Computed values

crystal & space group & case & theory & remark & result & experiment \\
\hline
cubic Ga1 Mn2 Ta1 & Fm-3m, No. 225 & - & r²SCAN & - & net spin moment 1.27 μB per atom & - \\
rhombohedral As1 Hf4 Ir2 Pd2 Sb1 Sn2 & R3m, No. 160 & (11-23) facet & r²SCAN & may be polar & surface energy γ 1.87 J m-2 & - \\
tetragonal La4 O4 Se2 Te1 Zn1 & I-4m2, No. 119 & - & evGW0 from r2SCAN & - & minimum direct band gap (evGW0) 3.55 eV & - \\
monoclinic Br4 Cs1 Tl1 & P2$_1$/c, No. 14 & - & r2SCAN+rVV10 & - & net spin moment 0.00 μB per atom & - \\
monoclinic O40 Ru12 Sr7 & C2/m, No. 12 & - & r²SCAN & - & V/N 14.1 Å^3/atom & - \\
cubic O6 Ra2 Te1 Zn1 & Fm-3m, No. 225 & - & DD-r2SCANH with spin-orbit coupling & - & bandgap difference (lowest direct − fundamental, DD-r2SCANH) 0.04 eV & - \\
2H-SiC & P6$_3$mc, No. 186 & - & r2SCAN+rVV10 & - & crystallographic density D$_x$ 3.23 g cm⁻³; signed distance to the hull of all other phases (positive above) -314 meV/atom; atomization energy per atom 6.58 eV atom⁻¹ & density = 3.2 g/cm³ (2H wurtzite, single crystal, X-ray density, X-ray diffraction); SiC (zinc blende, F-43m): cohesive energy = 1185 kJ/mol, or 6.141 eV per atom \\
rutile-type ZrO$_2$ & P4$_2$/mnm, No. 136 & - & r²SCAN & - & enthalpy of formation -3.69 eV atom⁻¹ & ZrO2 (phase not stated): formation enthalpy = -1100.6 kJ/mol (298 K) \\